When tetragonal mercury lead phosphide (Hg$_{2}$PbP$_{2}$) (space group P$\bar{4}$m2) (at a pressure of 1.5 GPa) is calculated with DFT-PBE, the lattice constant a is 3.868 Å, the lattice constant c is 7.846 Å, the density is 9.483 g/cm³, the mean distance to the nearest neighbour is 2.813 Å, the shortest distance from Hg to its first shell of neighbours is 2.763 Å and the longest distance from Hg to its first shell of neighbours is 2.831 Å.